The reaction [CHO2]* + Hf(NMe2)4 → NMe2* + [CHO2]Hf(NMe2)3* (Hf(NMe2)4 = tetrakis(dimethylamido)hafnium) at a full inhibitor layer of HCOOH (bound by HCOOH → CHO2* + ½ H2; 7.6 per nm²) on Ru(0001) (clean surface) (1.57 nm² of surface per supercell) was studied in r2SCAN+rVV10 (remark: an inhibitor lifts off the surface, over an unknown barrier; includes a rearrangement of the surface), where its Bader partial charge on the reacting Ru atom in the transition-state structure equals 0.12 e, its Bader partial charge on the reacting O atom in the transition-state structure equals -1.29 e, its Bader partial charge on the reacting Hf atom in the transition-state structure equals 2.57 e and its Bader partial charge on the reacting N atom in the transition-state structure equals -1.12 e.